Simulation summary

ZrWO5 (space group I4mm); PET-OMAD-S (machine-learned potential); cell volume per atom: 19.5 Å³ per atom
MoSSe (space group P-3m1), (0001) biaxial strain, ε_∥ = +3.6%, ε_⊥ = 0; PET-MAD-S 1.6+D3(BJ) (machine-learned potential); total energy per atom referenced to zero strain: 31.31 meV/atom; avg. in-plane stress (+ = tension): 6.867 GPa
O3PbTl2 (space group Cmcm); r2SCAN; cell volume per atom: 19.5 Å³ per atom
C2Ge5Sn (space group P3m1); vdW-DF; cell volume per atom: 20.5 Å³ per atom
KMnTiF7 (space group Cmcm); PBE+U; formation energy from the elements: -3.41 eV/atom
HfO8TaW2 (space group P2/m); PBEsol; cell volume per atom: 11.6 Å³ per atom
Ge2Si4Ta3 (space group Fmm2); MACE-MPA-0 (machine-learned potential) (remark: without LO-TO splitting); highest phonon wavenumber at q = 0 (without LO–TO splitting): 308 cm⁻¹
Y2In3BN6 (space group Cm); r2SCAN; cell volume per atom: 14.6 Å³ per atom
As4Ca4GaLi (space group Cm), under uniaxial strain of +0.8% in the [001] direction; revPBE; calculated VBM–CBM gap: 0.31 eV
CoGeNiSi (space group Pmc21), under uniaxial strain of +1.5% in the [010] direction; PET-OMat-S (machine-learned potential); cell volume per atom: 12.7 Å³ per atom
GeSiW (space group I4mm), P = 6 GPa; PET-OMat-S (machine-learned potential); lowest q = 0 optical phonon frequency ν_opt (minus sign if imaginary): 186.3 cm⁻¹
GeHf2SiTe2 (space group P-4m2), (001) in-plane biaxial strain of +2%; optB88-vdW; calculated VBM–CBM gap: 0.00 eV
Ge2SbGaTe5 (space group P3m1), -0.75% biaxial strain in the (0001) plane; rev-vdW-DF2; lattice strain Δd/d_0 of the (0001) planes: 0.841 %
cubic diamond (C), (001) in-plane biaxial strain of -1.5%; GFN1-xTB (tight binding); lowest q = 0 optical phonon frequency ν_opt (minus sign if imaginary): 1346 cm⁻¹
Mn5Si3 (space group P63/mcm), uniaxial ε_[11-20] = +2%, ε_⊥ = 0; RPBE; calculated VBM–CBM gap: 0.00 eV [experiment: unstrained Mn5Si3 (P63/mcm): band gap = 0 eV (metallic, no gap)]
CdSe2Zn (space group P3m1); Stillinger-Weber (force field); cell volume per atom: 25.1 Å³ per atom
MgPb2S2Se (space group Imm2), (001) in-plane biaxial strain of -3%; PBEsol (remark: doubtful: the gap is so narrow that the bands may be inverted); electron effective mass: 0.22 m₀
MoTe2, nanosheet, uniaxially strained in-plane by +4.5%, normal to a shortest lattice vector, remaining dimensions unchanged; LDA; ionization potential: 5.22 eV
CuS3Ta (space group Pnma), (001) in-plane biaxial strain of -1.2%; PET-OMat-S+D3(BJ) (machine-learned potential); total energy per atom referenced to zero strain: 2.065 meV/atom; avg. in-plane stress (+ = tension): -1.489 GPa
N4PbSi2 (space group Cc), lattice parameters set to GeSi2N4 values; PBE; mean nearest-neighbour (NN) spacing: 1.741 Å; average distance from the Pb site to its 4 nearest neighbors: 2.042 Å
AlBP2 (space group Pm), under uniaxial strain of -0.5% in the [001] direction; PBE; cell volume per atom: 16.1 Å³ per atom
La4MgOP4 (space group P-43m); LDA; cell volume per atom: 23.3 Å³ per atom
As2Ca2OSr2 (space group Cmm2), (100) in-plane biaxial strain of +1%; PBEsol; cell volume per atom: 24.9 Å³ per atom
CaBaZr2O6 (space group Amm2); SevenNet-l3i5 (machine-learned potential); formation energy from the elements: -3.18 eV/atom